{"formula": "Mg3TeSe2", "sg": "Cmc21, No. 36", "case": "temperature: 300, grain: 20", "xc": "r²SCAN", "lattice thermal conductivity along c at 300 K by the Boltzmann equation in r2SCAN [W/(m K)]": 11.22}
{"formula": "CaNb2O4", "sg": "Pbcn, No. 60", "case": "temperature: 300", "xc": "r²SCAN", "lattice thermal conductivity along c at 300 K by the Boltzmann equation in r2SCAN [W/(m K)]": 22.04}
{"formula": "ZnAl2GeN4", "sg": "Pmn21", "case": "temperature: 300", "xc": "r²SCAN", "lattice thermal conductivity along c at 300 K by the Boltzmann equation in r2SCAN [W/(m K)]": 75.56}
{"formula": "ZnAlPSe", "sg": "Pca21, No. 29", "case": "temperature: 300", "xc": "r2SCAN+rVV10", "lattice thermal conductivity along c at 300 K by the Boltzmann equation in r2SCAN [W/(m K)]": 16.30}
{"formula": "PbTi2O6", "sg": "Pbcn, No. 60", "case": "temperature: 300, grain: 20", "xc": "r²SCAN", "lattice thermal conductivity along c at 300 K by the Boltzmann equation in r2SCAN [W/(m K)]": 4.53}
{"formula": "Cu2ZnGeTeS3", "sg": "P1", "case": "temperature: 300", "xc": "r²SCAN", "lattice thermal conductivity along c at 300 K by the Boltzmann equation in r2SCAN [W/(m K)]": 5.92}
{"formula": "chalcopyrite MgSnAs2", "sg": "I-42d, No. 122", "case": "temperature: 300, grain: 2", "xc": "r2SCAN+rVV10", "lattice thermal conductivity along c at 300 K by the Boltzmann equation in r2SCAN [W/(m K)]": 13.39}
{"formula": "Mg2Cd2Te3Se", "sg": "Cm, No. 8", "case": "temperature: 300", "xc": "r2SCAN+rVV10", "lattice thermal conductivity along c at 300 K by the Boltzmann equation in r2SCAN [W/(m K)]": 4.02}
{"formula": "Ga4SnSb2Te", "sg": "I-4, No. 82", "case": "temperature: 300", "xc": "r2SCAN+rVV10", "lattice thermal conductivity along c at 300 K by the Boltzmann equation in r2SCAN [W/(m K)]": 12.31}
{"formula": "kesterite-type Ag2ZnGeS4", "xc": "r²SCAN", "lattice thermal conductivity along c at 300 K by the Boltzmann equation in r2SCAN [W/(m K)]": 0.66}
{"formula": "AgGaAl4S8", "sg": "F-43m, No. 216", "case": "temperature: 300", "xc": "r²SCAN", "lattice thermal conductivity along c at 300 K by the Boltzmann equation in r2SCAN [W/(m K)]": 3.04}
{"formula": "MgZn3O4", "sg": "Pmn21, No. 31", "case": "temperature: 300", "xc": "r²SCAN", "lattice thermal conductivity along c at 300 K by the Boltzmann equation in r2SCAN [W/(m K)]": 30.35}